Calculated properties

According to ωB97M-V/SMD//B3LYP-D4, the wet-etch step in which H2SO4 in water breaks the Al-N bond of the AlN cluster model Al(OH)2(H2O)-NHAl(OH)2(H2O) (with 3 extra waters treated explicitly, 1 mol L⁻¹ preassembled etchant, metal first coordinates the incoming group) (remark: this method missed its lab check; the change with temperature is unreliable; the metal has fewer neighbors than in many solids, so may react far more easily than its film; the metal may hold too few waters; ωB97M-V's barriers on metals are below measured ones; forms with a further bridge, which can be much lower, were left out) has a free energy of activation ΔG_act (80 °C, max. rise from reactants or any prior minimum) of 89.4 kJ mol⁻¹, a per-bond log10 TST rate (rate in s⁻¹) for 1 M preassociated etchant at T = 80 °C of -0.4, a free energy of activation ΔG_act (160 °C, max. rise from reactants or any prior minimum) of 87.9 kJ mol⁻¹ and a per-bond log10 TST rate (rate in s⁻¹) for 1 M preassociated etchant at T = 160 °C of 2.4.
At the ωB97M-V/SMD//B3LYP-D4 level, H3PO4-assisted hydrolysis of the Si–O bond in Si(CH3)2(OH)-OSiH3 (a low-k organosilicate cluster model) in aqueous solution (associative attack at 1 molar etchant, with 3 more water molecules included explicitly) (remark: this method missed its lab check; the change with temperature is unreliable) shows a free energy of activation ΔG_act (80 °C, max. rise from reactants or any prior minimum) of 111.6 kJ mol⁻¹, a lg(k/s⁻¹) per bond from Eyring theory at 80 °C and c(etchant) = 1 mol/L of -3.6, a free energy of activation ΔG_act (160 °C, max. rise from reactants or any prior minimum) of 129.1 kJ mol⁻¹ and a lg(k/s⁻¹) per bond from Eyring theory at 160 °C and c(etchant) = 1 mol/L of -2.6.
According to ωB97M-V/SMD//B3LYP-D4, the aqueous oxidation of the Si-Si bond of Si(OH)-Si under the dimer of a nine-atom cage cut from Si(100) and capped with H (a cluster model of silicon) by HO2⁻ (reactants plus 3 explicit H2O, etchant conc. 1 M, multistep oxidative route) (remark: this method missed its lab check; the change with temperature is unreliable) has a free energy of activation ΔG_act (80 °C, max. rise from reactants or any prior minimum) of 32.0 kJ mol⁻¹ and a lg(k/s⁻¹) per bond from Eyring theory at 80 °C and c(etchant) = 1 mol/L of 8.1.
At the ωB97M-V/SMD//B3LYP-D4 level, the aqueous cleavage of the Sn-O bond of Sn(OH)3-OSn(OH)2CH3 (a cluster model of a tin-oxo resist) by OH⁻ (3 extra explicit H2O, [etchant] = 1 M, hydrolysis pathway) (remark: this method missed its lab check; the change with temperature is unreliable; the metal has fewer neighbors than in many solids, so may react far more easily than its film; the metal may hold too few waters; ωB97M-V's barriers on metals are below measured ones; forms with a further bridge, which can be much lower, were left out) shows a free energy of activation ΔG_act (80 °C, max. rise from reactants or any prior minimum) of 28.6 kJ mol⁻¹ and a lg(k/s⁻¹) per bond from Eyring theory at 80 °C and c(etchant) = 1 mol/L of 8.6.
At the ωB97M-V/SMD//B3LYP-D4 level, the aqueous cleavage of the Si-O bond of Si(OSiH3)(CH3)2-OSiH3 (a cluster model of a low-k organosilicate) by water (helped by H3PO4) (3 further explicit waters, etchant at 1 mol/L, direct path with no adduct) (remark: this method missed its lab check; the change with temperature is unreliable) shows a free energy of activation ΔG_act (80 °C, max. rise from reactants or any prior minimum) of 113.9 kJ mol⁻¹, a lg(k/s⁻¹) per bond from Eyring theory at 80 °C and c(etchant) = 1 mol/L of -4.0, a free energy of activation ΔG_act (160 °C, max. rise from reactants or any prior minimum) of 130.1 kJ mol⁻¹ and a lg(k/s⁻¹) per bond from Eyring theory at 160 °C and c(etchant) = 1 mol/L of -2.7.
According to ωB97M-V/SMD//B3LYP-D4, the aqueous oxidation of the Ge-Si bond of Ge(SiH3)(OH)2-SiH3 (a cluster model of SiGe) by H2O2 (2 further explicit waters, etchant at 1 mol/L, multistep oxidation) (remark: this method missed its lab check; the change with temperature is unreliable; ωB97M-V's barriers for Ge and SiGe are far above those from measured etch rates) has a free energy of activation ΔG_act (80 °C, max. rise from reactants or any prior minimum) of 96.2 kJ mol⁻¹ and a lg(k/s⁻¹) per bond from Eyring theory at 80 °C and c(etchant) = 1 mol/L of -1.4.
At the ωB97M-V/SMD//B3LYP-D4 level, the aqueous cleavage of the Si-O bond of Si(OSi(OH)3)(OH)2-OSi(OH)3 (a cluster model of SiO2) by HF (associative attack at 1 molar etchant, with 3 more water molecules included explicitly) (remark: this method missed its lab check; the change with temperature is unreliable) shows a free energy of activation ΔG_act (80 °C, max. rise from reactants or any prior minimum) of 61.7 kJ mol⁻¹ and a lg(k/s⁻¹) per bond from Eyring theory at 80 °C and c(etchant) = 1 mol/L of 3.7.
According to ωB97M-V/SMD//B3LYP-D4, Si–Si bond oxidation in SiF3-Si(SiH3)3 (Si cluster model) by aqueous HO2⁻ (reactants plus 3 explicit H2O, etchant conc. 1 M, multistep oxidative route) (remark: this method missed its lab check; the change with temperature is unreliable) has a free energy of activation ΔG_act (80 °C, max. rise from reactants or any prior minimum) of 35.3 kJ mol⁻¹ and a lg(k/s⁻¹) per bond from Eyring theory at 80 °C and c(etchant) = 1 mol/L of 7.6.